Calculated properties

Formula	System	Theory	Remark	Result
the gas-phase reaction Mo(NEtMe)4 → MoH(NEtMe)3 + MeN=CHMe	-	PBE0-D3(BJ)	-	imaginary frequency of the transition state (absolute value) 606 cm^-1; RTS(C-H) for bond breaking 1.678 angstrom; RTS(Mo-N) for bond breaking 1.961 angstrom; r‡(Mo···H), forming 1.719 angstrom
wurtzite ZnO(0001) surface hydroxylated with 5.6 OH/nm² at bridging sites	reaction OH* + BuSH → SBu* + H2O (BuSH = butanethiol), 1.08 nm² cell	ωB97M-V//r2SCAN+rVV10	not checked against measurements; the polar slab has an unscreened field	adsorbed-product state energy with respect to the isolated reactants -1.93 eV; overall energy change of reaction from isolated reactants to isolated products -0.75 eV; energy of the separated products relative to the separated reactants, with surface annealing -0.95 eV; byproduct desorption energy, E_des 1.18 eV
Ni(CH3CH(CH2)NCHCHNCH(CH3)CH3) adsorbed on Ni-terminated δ-Ni2Si(100) (axes b < a < c)	-	rev-vdW-DF2	-	shortest interfacial Ni–Si bond, adsorbate Ni to surface Si 2.19 angstrom; shortest adsorbate-surface Ni-Ni bond length 2.48 angstrom; shortest interfacial C–Ni bond, adsorbate C to surface Ni 2.00 angstrom; shortest interfacial N–Si bond, adsorbate N to surface Si 1.88 angstrom; shortest interfacial N–Ni bond, adsorbate N to surface Ni 1.94 angstrom; maximum C–C bond distance in the adsorbate 1.53 angstrom
vacuum-separated Hf0.5Zr0.5O2 (011) slab containing 8 cation planes and constructed from the non-centrosymmetric orthorhombic structure (space group Pca2_1)	polar axis c, Hf and Zr in alternate planes, with 2 H2O taken up on each face per 37 Å² cell	PBEsol on r2SCAN+rVV10 geometries	not checked against measurements; includes the effect of the field from its faces' net charge; it may have no barrier to the lower form; only metastable	slab energy in excess of the bulk crystal and free H2O at 0 K, divided by the total area of both surfaces 0.301 J/m2; energy with respect to the bulk monoclinic (P21/c) phase and isolated H2O at 0 K 143.3 meV per cation
the reaction CH3CH* → CH2CH* + H* on Al/Rh-terminated RhAl(110)	-	harmonic transition-state theory on r2SCAN+rVV10//rev-vdW-DF2	the same calculation in rev-vdW-DF2 missed its lab check on barriers	decadic logarithm of the forward rate coefficient in s⁻¹ at 200 °C 9.4; decadic logarithm of the forward rate coefficient in s⁻¹ at 300 °C 10.0; decadic logarithm of the forward rate coefficient in s⁻¹ at 400 °C 10.4; 300 °C reverse rate constant per site at unit coverages, log10(k/s⁻¹) 5.4
the gas-phase dissociative ionization e⁻ + SiF3(OiPr) → SiF3⁺ + OiPr + 2 e⁻	-	ωB97M-V//ωB97X-D3(BJ)	not checked against measurements	thermochemical reaction threshold ΔE(0 K) 14.50 eV
a-Al2O3 with an OH site density of 7.2 sites/nm²	reaction O-[C3H9Si]* + MoOF4 → O-MoOF3* + [C3H9Si]F at a full inhibitor layer of (dimethylamino)trimethylsilane (bound by SiMe3(NMe2) + H* → SiC3H9* + C2H7N; 2.7 per nm²), less one molecule per cell,, 1.11 nm² cell, gas at 10 Pa	transition-state theory on r2SCAN+rVV10	not checked against measurements; an unconfirmed saddle; one patch of a glass that a learned potential made; the slab has a lower form; with estimated vibrations	log10 of the site-normalised net rate (s⁻¹) at 250 °C, parallel reactions not considered 2.0; log10 of the site-normalised net rate (s⁻¹) at 400 °C, parallel reactions not considered 1.8; log10 of the site-normalised net rate (s⁻¹) at 550 °C, parallel reactions not considered 1.3
interstitial H in amorphous In-Ga-Zn oxide (In:Ga:Zn = 10:1:1)	mean over sites	DFT-HSE06	a learned potential made the glass; probably too shallow; leaves out levels buried in the valence band, so may be too shallow	ε_occ(H) − E_CBM, q = -1 -1.59 eV
Si-terminated TaSi2(10-12) with an adlayer of Ta atoms	1.53 nm² cell	r2SCAN+rVV10//rev-vdW-DF2	not checked against measurements; lies above a mixture of thinner and denser layers in rev-vdW-DF2	integral formation energy per adsorbate at 2.0 nm⁻², Ta(s) reference 0.73 eV
bare bixbyite In2O3(111)	top In atom (originally bonded to 5 O) carrying 3 Cl and 1 NMe3 (the surface has 3 H on its O atoms), 1.78 nm² cell	r2SCAN+rVV10	a state may be metastable	Bader charge on In 1.74 e; total Bader charge on the ligands -1.79 e; distance the In atom is displaced outwards 2.99 angstrom; minimum In-surface bond length 2.06 angstrom; residual coordination number of the In atom to the surface 1
surface reaction SiN(C(CH3)(NCH3))(CH3)(ads) → Me-amd(ads) + Si(ads) on Ru(10-11)	Me-amd: N,N'-dimethylacetamidinate	rev-vdW-DF2	this method missed its lab check	transition-state energy relative to the adsorbed reactant 0.72 eV
H in place of one Si atom 2.5 Å below the Ni/Si-terminated NiSi(111) surface	axes b < a < c, H sits at the side of the vacancy, whose formation is included	rev-vdW-DF2	-	signed vertical distance of H above the clean slab's top atoms -3.00 angstrom; H offset from the lattice site 1.01 angstrom; closest hydrogen–nickel contact distance 1.66 angstrom; Bader charge on H -0.19 e; largest shift in a host atom's position 0.57 angstrom
gallium-doped wurtzite Al0.67Sc0.33N (16.7% of cation sites)	stress-free, one quasi-random Al24Sc16Ga8N48 cell, single domain	DFT (LDA)	not checked against measurements	33 component of the piezoelectric stress tensor e 2.59 C m⁻²; 31 component of the piezoelectric stress tensor e -0.77 C m⁻²; 15 component of the piezoelectric stress tensor e -0.27 C m⁻²; piezoelectric stress constant e31,f of a clamped thin film -2.55 C m⁻²
amorphous InGaZnO4	In atom (bonded to 5 O; 2.68 Å from the defect) at interstitial H (charge -1; as a hydroxyl; nearest metals Zn at 2.4 Å, Ga at 2.4 Å, Zn at 2.5 Å, In at 2.7 Å and In at 2.8 Å)	DFT-r2SCAN	such values missed their lab check, which had only other elements; a learned potential made the glass; metals trap two of the electrons, and in HSE06 such forms are almost never as stable as charge +1	nuclear quadrupole interaction constant C_Q(¹¹⁵In) -331 MHz; ηQ 0.12
clean (111) surface of Pt	reaction Mo(CO)6 → Mo(CO)5* + CO* (dissociative adsorption), 1.07 nm² cell	transition-state theory on rev-vdW-DF2//r2SCAN+rVV10	r2SCAN+rVV10 missed its lab check on barriers; its electronic state is in doubt	log10 of the rate coefficient in s⁻¹ for crossing the barrier out of the adsorbed state at 100 °C 11.5; log10 of the rate coefficient in s⁻¹ for crossing the barrier out of the adsorbed state at 200 °C 11.8; log10 of the rate coefficient in s⁻¹ for crossing the barrier out of the adsorbed state at 300 °C 12.0; log10 of the rate coefficient in s⁻¹ for crossing the barrier out of the adsorbed state at 400 °C 12.1
gaseous Si(SiCl3)⁺	singlet, rearranged, cation of: (trichlorosilyl)silicon	ωB97X-D3(BJ)	-	zero-point energy 0.175 eV; lowest harmonic frequency 48 cm^-1; largest harmonic wavenumber 693 cm^-1